First-principles data

Within r2SCAN+rVV10 with HSE06 band edges, RaF2(111) (Fm-3m) covered by Cu(111) (Fm-3m) (remark: this method failed a lab check: a barrier's change between two metals on one substrate) is found to have an n-SBH of 2.37 eV and a p-SBH of 5.43 eV.
LiF(100) (Fm-3m) covered by WSi2(001) (I4/mmm) was studied in r2SCAN+rVV10 with HSE06 band edges (remark: this method failed a lab check: a barrier's change between two metals on one substrate), where its n-SBH equals 5.25 eV and its p-SBH equals 6.60 eV.
CoPt(001) (P4/mmm) with a Zr5Ge3(10-10) (P63/mcm) overlayer was studied in r2SCAN+rVV10, where its work of separation equals 4.78 J/m^2, its smallest cross-interface atomic separation equals 2.76 angstrom and its Φ(Zr5Ge3) − Φ(CoPt) equals -1.39 eV.
a-Al0.6Si0.4O1.03N0.44 on 4H-SiC was studied in r²SCAN (remark: a learned potential made the glass), where its gate dielectric density equals 2.58 g cm⁻³ and its optical permittivity of the dielectric equals 2.73.